In2Mg6N [P4/mmm, #123], H interstitial defect (H_i) / DFT (r2SCAN) / change in total cell magnetisation on addition of one hydrogen atom 0.00 Bohr magnetons